DFT results

formula & space group & case & functional & remark & surface energy [J/m²] \\
\hline
NbIr & Pmma & (100) surface, 20.5 Å film & hybrid DFT (HSE06) & doubtful: it includes the strain energy of another functional's geometry & 2.24 \\
YPt₂GaSi(100) slab & P4/nmm & 8.3 Å thick & DFT (PBEsol) & - & 1.44 \\
Ti₃MoIr(001) slab & Cmcm & 4.4 Å thick & PET-OMat-S (machine-learned potential) & - & 2.04 \\
Pb4CdSTe4 & R-3m & (11-20) surface, 4.4 Å film & PET-OMAD-S (machine-learned potential) & - & 0.20 \\
ordered Cd₀.₄Hg₀.₆Te(100) slab & Imm2 & 4.6 Å thick & DFT (PBEsol) & - & 0.18 \\
BaAg₂Sb₂(110) slab & P4/nmm & 9.5 Å thick & MS0 & doubtful: it includes the strain energy of another functional's geometry & 0.65 \\
In2BSb3 & I-4m2 & (100) surface, 4.2 Å film & HSEsol & doubtful: it includes the strain energy of another functional's geometry & 0.42 \\
MnCoPtAl(110) slab & F4̄3m & 8.4 Å thick & GAM & doubtful: it includes the strain energy of another functional's geometry & 2.01 \\